Computed values

r²SCAN predicts that N substituting for O (next to 3 Ga and 1 Ni) in NiGa2O4 in Imma (1 in 16) (remark: not the ground state) has a net spin moment of the cell of 7 μB and a largest spin moment on one atom of 1.665 μB. HSE predicts that a (101)-oriented slab of Nb2Pt (about 12 Å thick) has a work function of 4.34 eV. mBEEF predicts that NiAu4Ag in P4/mmm, no. 123 (remark: doubtful: it includes the strain energy of another functional's geometry) has a formation energy of 0.00 eV per atom. r²SCAN+SOC predicts that Ti6PdBi in Pm-3, no. 200 has a density of states within about 0.4 eV of the Fermi level of 1.019 states/eV per atom. GGA-PBEsol gives CrSbSe in P213, no. 198 a largest spin moment on one atom of 2.893 μB, a Poisson's ratio (Hill average) of 0.265, a longitudinal speed of sound in a polycrystal of 4.705 km/s, a transverse speed of sound in a polycrystal of 2.662 km/s and an elastic Debye temperature of 321.2 K. r²SCAN predicts that the (10-10) surface of Zr3CoNi2Al3 in P-62m (17.6 Å film) has a surface energy of 2.22 J/m². r²SCAN gives a neutral Hf-on-Ga antisite (12-fold site) in Hf3Co2Ga4 in P3 (27-atom cell, from the pure elements) a formation energy of 1.07 eV. PBEsol0 gives a Cl atom occupying a Se lattice site (ClSe) (next to 1 Be) in MgBeSe2 in Cm, no. 8 (1 in 24) a calculated widest gap near the Fermi level of 2.150 eV, a calculated gap between filled and empty levels of 1.855 eV, a net spin moment of the cell of 1 μB and a largest spin moment on one atom of 0.161 μB. SCAN predicts that a neutral Fe interstitial in marcasite FeS2 in Pnnm (24-atom cell, Fe-rich) (remark: doubtful: it includes the strain energy of another functional's geometry) has a formation energy of 3.02 eV. GGA-PBEsol gives a neutral O vacancy (next to 1 Mn) in Y2MnAsO8 in I-4m2 (36-atom cell) (remark: doubtful: the moment doesn't fit the electron count, so bands are partly filled on this k-mesh) a net spin moment of the cell of 6.492 μB and a largest spin moment on one atom of 1.734 μB. BLYP predicts that a N atom occupying an O lattice site (NO) (site 3 of 4) in SrZrGe2O7 in C2, no. 5 (1 in 21) (remark: doubtful) has a calculated widest gap near the Fermi level of 2.556 eV. HSE gives a neutral Ni monovacancy (VNi) in Ni2AlO4 in I41/amd, no. 141 (28-atom cell, from the pure elements) (remark: doubtful: it includes the strain energy of another functional's geometry) a formation energy of 4.26 eV.